Simulation summary

formula & space group & theory & result \\
\hline
PbZnSe$_2$ & I4/mcm & DFT-r2SCAN & mass density 7.557 g/cm3; average nearest-neighbor distance 2.687 angstrom; unit cell dimension a 7.498 angstrom; unit-cell parameter c 6.730 angstrom; mean bond length between the Se site and its 2 nearest neighbours 2.502 angstrom \\
Ce2TiO6 & P-3m1 & DFT-PBEsol & mass density 6.619 g/cm3; average nearest-neighbor distance 2.160 angstrom; unit cell dimension a 3.757 angstrom; unit-cell parameter c 8.701 angstrom; mean bond length between the Ti site and its 8 nearest neighbours 2.153 angstrom \\